Calculated properties

| Compound | Symmetry | System | Method | Remark | Result |
|---|---|---|---|---|---|
| protolytic elimination of HCl from WO(OH)Cl3 + H2O to form WO(OH)2Cl2 in the gas phase | - | - | transition-state theory with Eckart tunneling on ωB97M-V//ωB97X-D3(BJ) | this method missed its lab check on rates | decadic logarithm of the reaction rate constant in cm³ per molecule per second at 100 °C in the high-pressure limit -14.1; decadic logarithm of the reaction rate constant in cm³ per molecule per second at 200 °C in the high-pressure limit -14.1; decadic logarithm of the reaction rate constant in cm³ per molecule per second at 300 °C in the high-pressure limit -14.0; decadic logarithm of the reaction rate constant in cm³ per molecule per second at 400 °C in the high-pressure limit -13.9 |
| adlayer of RhCp on Rh(100) | - | 1.82 nm² cell | rev-vdW-DF2 | at best metastable in rev-vdW-DF2; lies above a mixture of thinner and denser layers in rev-vdW-DF2 | surface work function at 5.0 adsorbates/nm² 4.13 eV; mean Bader partial charge summed over each adsorbate, at 5.0 adsorbates per square nanometer -0.03 e |
| adsorbed SiH2Cl on iPr-amd-precovered (1.3 nm⁻²) Co/Si-terminated CoSi(100) | - | 1.56 nm² cell, iPr-amd: N,N'-diisopropylacetamidinate | rev-vdW-DF2 | - | total net Bader charge summed over the adsorbate atoms -0.18 e; change in work function due to adsorption 0.07 eV; highest harmonic vibrational frequency of the adsorbate 2099 1/cm |
| Si(001)-2×1 with an P top layer, adsorbate-free | - | neutral In atom on Si's site, 2.36 nm² cell | r²SCAN+rVV10 | - | change in the cell's outward dipole (with In in the second atomic layer, from the slab with In in the ninth atomic layer) -0.07 e Å; change in the cell's outward dipole (with In in the third atomic layer (between the dimer rows), from the slab with In in the ninth atomic layer) -0.02 e Å; change in the cell's outward dipole (with In in the fourth atomic layer (between the dimer rows), from the slab with In in the ninth atomic layer) 0.07 e Å; change in the cell's outward dipole (with In in the fourth atomic layer (under a dimer row), from the slab with In in the ninth atomic layer) -0.03 e Å; change in the cell's outward dipole (with In in the sixth atomic layer, from the slab with In in the ninth atomic layer) -0.06 e Å |
| single interstitial B atom in a-Cu50Ta50 | - | relaxed from the largest voids, mean over sites | RPBE on r²SCAN geometries | not checked against measurements; a learned potential made the glass | insertion energy relative to bulk B -0.44 eV; E_sol at the saddle point of the easiest hop, referenced to bulk B 0.37 eV |
| one Na atom on free-standing graphene with a single C vacancy under 2% biaxial tensile strain | - | - | r²SCAN+rVV10 | this method missed its lab check | energy relative to an adatom on the pristine sheet at its deepest site -1.14 eV |
| bulk ZnO (P63mc) in which manganese occupies 2.78% of the zinc positions (impurity density 1.2×10²¹ cm⁻³) | - | periodic array of neutral dopants, at the undoped r2SCAN lattice, no spin-orbit coupling | r²SCAN | not checked against measurements | calculated average energy of the lowest majority-spin dopant band in the gap above the VB edge 0.10 eV; calculated lowest majority-spin in-gap impurity band, lower edge relative to the valence band maximum 0.07 eV; calculated top of the lowest majority-spin impurity band in the gap above the valence band edge 0.15 eV; occupation of the lowest in-gap majority-spin impurity band 100 %; Mn character of the lowest majority spin in-gap impurity band 65 %; share of the lowest majority-spin impurity band in the gap residing on Mn's neighboring atoms 16 % |
| interstitial H in amorphous In-Ga oxide (In:Ga = 3:1) | - | 180-atom sample no. 5, Fermi level at the conduction band minimum, against ½H2 | HISS | a learned potential made the glass; not checked against measurements | E_f at the most stable site (q = +1) -1.12 eV; most-stable-site formation energy (charge -1, only hydridic H counted at -1) 0.56 eV |
| (100) germanium substrate, originally bare with buckled dimers in a p(2×2) pattern, that has taken up 1.6 × 10¹⁴ O atoms cm⁻² | - | recoil ejection of Ge from the surface, kick along the outward normal to the Ge atom, which has 3 Ge-Ge and 2 Ge-O bonds to the surface and lies 0.82 Å below the highest atom, 1.28 nm² cell at 0 K, one trajectory after a recoil of 5.984 eV, the departing fragment being the kicked atoms with any ligands that hung on them, less any that have broken away | r²SCAN molecular dynamics | - | total on-site magnetic moment of the departing fragment's atoms at 14.63 fs 0.00 μ_B; total on-site magnetic moment of the departing fragment's atoms at 27.8 fs 0.00 μ_B; total on-site magnetic moment of the departing fragment's atoms at 45.05 fs 0.21 μ_B; total on-site magnetic moment of the departing fragment's atoms at 62.99 fs 0.05 μ_B; total on-site magnetic moment of the departing fragment's atoms at 83.99 fs 0.06 μ_B; total on-site magnetic moment of the departing fragment's atoms at 110.99 fs 0.02 μ_B |
| C₃≡Si• defect near the nitrided SiO2/4H-SiC interface on the (0001) and (000-1) faces | - | 0.7 Å into the 4H-SiC from interface 1, the Si face, (0001), of 4H-SiC against nitrided SiO2, total charge +1, reaction: Si-H → bare Si + H on a nearby anion | HSE06 + transition-state theory with a kT/h prefactor | one path at one site in one model; this method missed its lab check | log10(k_reverse [s⁻¹]) at 125 °C, incl. ZPE 3.0; log10(k_reverse [s⁻¹]) at 400 °C, incl. ZPE 7.3 |
| a-InGaZnO (In:Ga:Zn = 2:3:1) | - | O atom (bonded to 2 In, 1 Ga and 1 Zn; 2.90 Å from the defect) at interstitial H (charge -1; as H on metal; nearest metals In at 1.8 Å, Ga at 1.9 Å, In at 2.5 Å, Zn at 2.6 Å and In at 3.2 Å) | HSE06 on r²SCAN geometries | such values missed their lab check; a learned potential made the glass; usually not the lowest form at this charge; the sign means little, as η is near 1 | NQCC C_Q for ¹⁷O 2.91 MHz |
| Mg_1 on Mo(100) | - | - | GGA-PBEsol | - | shortest distance to an Mo atom at the most stable adsorption site 2.88 Å; height above the topmost atom of the clean surface at the most stable adsorption site 1.71 Å; Bader charge at the preferred adsorption site 0.96 e; abs(μ_spin) on the adatom (Hirshfeld, lowest site) 0.00 μ_B |
| O vacancy with added F near the interface of SiO2 on Si0.75Ge0.25(001) strained to Si | - | 0.3 Å into the Si0.75Ge0.25 from interface 1 | HSE | one site in one model; a metastable level; this method missed its lab check | defect transition level (+1/0) above EV of Si0.75Ge0.25 0.75 eV; defect transition level (0/-1) above EV of Si0.75Ge0.25 0.61 eV |
| the gas-phase dissociative electron attachment e⁻ + TaCl3(OEt) → TaCl2(OEt) + Cl⁻ | - | - | CCSD(T)//ωB97X-D3(BJ) | not checked against measurements | thermodynamic threshold energy at 0 K 0.61 eV |
| alpha-Al2O3 | R-3c | Ag on Al's site, charge -1, spin 1/2, about C1 symmetry, nucleus: O with 3 Al at 1.79 to 1.92 Å and 1 Ag at 2.31 Å, 2.31 Å from the atom with the most spin | HSE | - | isotropic hyperfine parameter a for ¹⁷O -3.74 MHz; anisotropic ¹⁷O hyperfine coupling constant b (A∥ = a + 2b) -3.62 MHz; CQ(¹⁷O) 2.87 MHz; η 0.68; Voronoi spin population of the atom 0.016 electrons; local s-channel spin population (PAW-sphere projection) 0.001 electrons |
| wurtzite BeO | P63mc | Rh on Be's site | r²SCAN with HSE06 band edges | less sure for a partly filled d or f shell; an unsure finite-size correction; the host's gap may be too narrow | trap level Et − Ev (+2/+1) 1.76 eV; trap depth Ec − Et (+2/+1) 7.80 eV; trap level Et − Ev (−2/−3) 7.76 eV; trap depth Ec − Et (−2/−3) 1.80 eV |
| Nb(CH3)3Cl2 adsorbed on Si-terminated NbSi2(10-12) precovered with 9.8 H per nm² | - | 1.53 nm² cell | rev-vdW-DF2 | the layer rearranges into a higher form than its reference, and a lower one may exist | total net Bader charge summed over the adsorbate atoms -1.16 e; change in work function due to adsorption 0.19 eV; highest harmonic vibrational frequency of the adsorbate 3035 1/cm |
| SiO2(101) (α-cristobalite, 4.9 single silanols/nm²) | - | reaction O-SiHMe(OEt)* + H2O → O-SiHMe(OH)* + EtOH (co-reactant's ligand exchange; following O-H* + SiHMe(OEt)2 → O-SiHMe(OEt)* + EtOH; the grafted Si is bonded to one O of the surface), 1.63 nm² cell | HSE06-D3(BJ)//r²SCAN+rVV10 | not checked against measurements | reactant Ead (negative for exothermic adsorption) -0.77 eV; overall reaction energy ΔE (isolated reactants → isolated products) 0.06 eV; reaction energy from separated reactants to separated products at the most favorable site found 0.01 eV; reaction energy ΔE from non-interacting reactants to adsorbed products, desorption not included -0.78 eV; energy required to desorb the gaseous product 0.84 eV |
| substitutional Ga on the As site near the interface of HfO2 on GaAs(110) | - | 1.1 Å into the GaAs from interface 1, the upper (110) face of GaAs against HfO2, at a site bonded to 3 Ga + 1 Hf | HSE | one site in one model; not converged with the cell's size; this method missed its lab check | -1/-2 trap level above the valence band edge of amorphous HfO2 4.52 eV; trap level (-1/-2) below EC of a-HfO2 1.03 eV |
| Ti(CH3NCH2)(N(CH3)2) adsorbed on Si/Ti-terminated Ti5Si3(0001) | - | - | optB88-vdW//rev-vdW-DF2 | the same calculation in rev-vdW-DF2 missed its lab check; the program warned about an electronic state | formation energy (reference phases: Ti(s), CH4(g), NH3(g), H2(g)) 0.02 eV |
| HfSi2 (hafnium disilicide) | Cmcm, #63 | unsupported 1.89-nm-thick nanosheet with (110) faces, made, 32 atomic layers, both faces Si-terminated and cut 0.38 Å above the next Si layer | PBEsol on rescaled r²SCAN geometries | this method missed its lab check on elements' work functions | work function 4.88 eV |
| a-InGaZnO (In:Ga:Zn = 1:4:1) | - | Ga atom (bonded to 4 O; 3.33 Å from the defect) at interstitial H (charge -1; as a hydroxyl; nearest metals Ga at 2.4 Å, Ga at 2.5 Å, In at 2.5 Å, Ga at 3.3 Å and Ga at 3.5 Å) | r²SCAN | not checked against measurements; a learned potential made the glass; the structure isn't a minimum in HSE06; metals trap two of the electrons, and in HSE06 such forms are almost never as stable as charge +1; includes a lasting rearrangement of the glass; without the cell's charged background, about 0.2 eV higher per unit of positive charge; with the core hole its sign may differ | initial-state Ga 1s core-level binding energy shift relative to the Ga average in the defect-free film 0.17 eV; initial-state Ga 1s core-level binding energy shift relative to the same atom in the defect-free structure -0.05 eV |
| monoclinic hafnium(IV) oxide | P21/c, #14 | Hf-site Mg complexed with an O-site vacancy, on the O site with 4 Hf neighbours at a mean 2.20 Å, net spin 1 μB at charge -1 and 0 μB at charge -2, in a metastable form at charge -1 | HISS | such values missed their lab check | Eem^vert (e⁻ capture, initial q = -1) 0.53 eV; E_opt (vertical), electron photoionization to the conduction band from charge -2 2.66 eV |
| solid Ga(C9H15N2)2(Me) (C9H15N2 has SMILES CC(C)(C)NCc1ccc[n-]1) | - | molecular crystal, space group P21/c, 8 formula units per primitive cell, hypothetical packing copied from the Al analogue | PBE0-D4//rev-vdW-DF2 | the same calculation in rev-vdW-DF2 missed its lab check on differences between like compounds | vibrationless sublimation energy Δ_subE at 0 K 123.5 kJ/mol; Δ_subH at 298 K (approximated by static Δ_subE − 2RT) 118.6 kJ/mol; D4 vdW part of the vibrationless sublimation energy 128.8 kJ/mol |
| a-InGaZnO (In:Ga:Zn = 3:2:1) | - | Zn atom (bonded to 5 O; to 4 O without the defect; 2.76 Å from the defect) at interstitial H (charge +1; as a hydroxyl; nearest metals Zn at 2.4 Å, In at 2.6 Å, Zn at 2.8 Å, Ga at 3.2 Å and Ga at 3.4 Å) | HSE06 on r²SCAN geometries | such values missed their lab check; a learned potential made the glass; the sign means little, as η is near 1 | C_Q (e²qQ/h) of ⁶⁷Zn 19.3 MHz |
| a-InGaZnO (In:Ga:Zn = 10:1:1) | - | In atom (bonded to 6 O; 2.80 Å from the defect) at an O vacancy with one H 3.1 Å away (charge -1; as H on metal; the missing O was bonded to 4 In; the metals nearest to the vacant site are In at 1.7 Å, In at 1.9 Å, In at 2.2 Å, In at 3.1 Å and In at 3.7 Å) | LAK on r²SCAN geometries | such values missed their lab check, which had only other elements; a learned potential made the glass; it may ionize in a larger cell; metals trap two of the electrons, and in HSE06 such forms are almost never as stable as charge +1 | ¹¹⁵In NQCC (C_Q) 321 MHz |
| CH3CCH(ads) → CH2CCH(ads) + H(ads) on Al/Cu-terminated θ-CuAl2(101) | - | - | rev-vdW-DF2 | not checked against measurements | surface reaction energy ΔE, each adsorbate in its own cell 0.40 eV |
| amorphous In-Ga-Zn oxide (In:Ga:Zn = 2:1:1) | - | O atom (bonded to 1 Ga and 3 Zn; 2.47 Å from the defect) at an O vacancy holding one H (charge -1; as H on metal; the missing O was bonded to 1 Ga and 2 Zn; nearest metals Zn at 1.6 Å, Ga at 1.6 Å, Zn at 2.6 Å, Zn at 2.7 Å and Zn at 3.4 Å) | LAK on r²SCAN geometries | such values missed their lab check; a learned potential made the glass; it may ionize in a larger cell; metals trap two of the electrons, and in HSE06 such forms are almost never as stable as charge +1 | NQCC C_Q for ¹⁷O 3.77 MHz |
| Si dangling bond with mixed Ge/O/Si backbonding near the interface of a HfO2/SiO2 stack on Si0.75Ge0.25(001) pseudomorphic to Si | - | 0.6 Å into the Si0.75Ge0.25 from interface 1, the upper (001) face of Si0.75Ge0.25 against SiO2, total charge 0, reaction: Si-F → bare Si + F in a nearby bond | r²SCAN | one path at one site in one model; the bonds that change differ from those named; a higher saddle may be missing; more than one step, with one saddle converged; a lower spin state wasn't relaxed; not checked against measurements | forward energy barrier 2.88 eV; backward barrier 0.60 eV |
| monoclinic HfO2 (P21/c) alloyed with Mg and Nb at 3.12% and 6.25% of the metal sites, respectively | - | stress-free, one quasi-random Hf29Nb2MgO64 cell | HSE | - | mean static dielectric constant at fixed strain 18.0; smallest principal static relative permittivity, strain-clamped 15.0; intermediate principal component of the static permittivity tensor (clamped) 18.7; greatest principal value of the static relative permittivity tensor at zero strain change 20.4 |
| Ta3N5 in non-crystalline form | - | reaction Ta-N + HCl → Ta-Cl + H-N of one molecule with one Ta-N bond, at one 2.12 Å bond picked as typical, with the attacked Ta bonded to 6 N, and the leaving N to 4 Ta at angles of 88°, 99° and 171° to the bond | rev-vdW-DF2 on r²SCAN+rVV10 geometries | the same calculation in r2SCAN+rVV10 missed its lab check on reaction energies; a learned potential made the glass; other bonds change too; the search is unsure in glasses with a metal; the molecule splits at another bond first; the attacked bond doesn't fully break | overall reaction energy from the free gas molecule and guest-free glass to the product (negative if downhill) 1.56 eV |
| Mo(110)/m-HfO2(010)/Mo(110) stack with 5.6 extra O atoms per nm² | - | O atom (bonded to 1 Hf at 2.10 Å and 3 Mo at 2.11 to 2.29 Å; 2.2 Å from the defect's centre; 1.5 Å into the monoclinic HfO2(010) from the electrode's outer plane) at an O vacancy (1.7 Å into the monoclinic HfO2(010) from the electrode's outer plane) in a stack | LAK ΔSCF on r²SCAN geometries | atoms' shifts narrowly missed their lab check; one small model of the interface | ΔEB(O 1s) relative to the same atom in the defect-free system 0.20 eV |